Computed values

1. Nb3VCu8 [C2/m]: PET-OMat-S (machine-learned potential) mean atomic volume 13.6 Å³/atom
2. Ag2CuAl2 [R-3m], (10-11) surface, 4.9 Å film: HSE06 hybrid DFT (remark: doubtful: it includes the strain energy of another functional's geometry) specific surface energy 0.99 J/m2
3. Cs4Cu2SbBi [Amm2], Zn-for-Cu substitution (Zn_Cu), 1 out of 8: B3LYP calculated largest energy gap near the Fermi level 0.889 eV, calculated E_gap (HOMO-LUMO) 0.658 eV, total magnetization of the cell 1 μB, maximum site-projected spin moment 0.067 μB
4. NaLi2CrO4 [I-42m], (100) surface, 5.0 Å film: WC maximum site-projected spin moment 0.887 μB
5. AlB2-type ScB2 [P6/mmm], Zn substituting for Sc, 1 in 8: r2SCAN meta-GGA mean density of states in a window of roughly ±0.4 eV centred on EF 0.247 states/eV per atom
6. digallium pentatelluride [C2/m], nanosheet, 1-layer-thick film: r²SCAN+D3(BJ) E_vac − E_VBM 5.14 eV
7. Fe4PtNi3 [R3m]: EAM (force field) lowest optical-branch frequency at the BZ center (negative for an imaginary mode) 36.16 cm⁻¹
8. Ag2CuVTe4 [P-42m]: r²SCAN-L calculated largest energy gap near the Fermi level 0.533 eV, calculated E_gap (HOMO-LUMO) 0.533 eV
9. CoAlCl6, neutral Cl vacancy (V_Cl) in a sheet, supercell size: 32 atoms: DFT (PBEsol) (remark: doubtful) calculated largest energy gap near the Fermi level 0.205 eV
10. Rb2AuCl(10-10) surface [R-3m], 5.4 Å thin film: r²SCAN+D3(BJ) E_vac − E_VBM 4.47 eV
11. Cr4BC [Fdd2]: r2SCAN meta-GGA mean bond length at the C site for 10-fold coordination 2.145 Å
12. Pt3In(1 0 0) surface [I4/mmm], 4.1 Å thin film: r²SCAN+SOC mean density of states in a window of roughly ±0.2 eV centred on EF 0.854 states/eV per atom
13. TaNbCo3Al3 [P4mm], neutral Ta antisite on the Nb site (Ta_Nb), supercell size: 32 atoms: HSE06 hybrid DFT mean density of states in a window of roughly ±0.4 eV centred on EF 0.394 states/eV per atom, spin polarisation near the Fermi level -1.53 %, total magnetization of the cell 19.92 μB, maximum site-projected spin moment 2.076 μB
14. Mg4ScSe5 [I4/mmm]: DFT (PBEsol) mean density of states in a window of roughly ±0.4 eV centred on EF 0.232 states/eV per atom
15. RbAu2PSe4(0 1 0) surface [I222], 16.0 Å thin film: GAM calculated bandgap energy 1.65 eV
16. Bi2InSe4I [C2/m], neutral In antisite on the Bi site (In_Bi), vs. pure elements, 24 atoms/cell: r2SCAN meta-GGA ΔEf 0.15 eV